Simulation summary

| crystal | space group | system | theory | calculated widest gap near the Fermi level [eV] | calculated gap between filled and empty levels [eV] |
|---|---|---|---|---|---|
| ordered Mg0.5Cd0.5Se | P-4m2 | Br replacing Se, 1 out of 16 | HSE06 | 2.295 | 0.000 |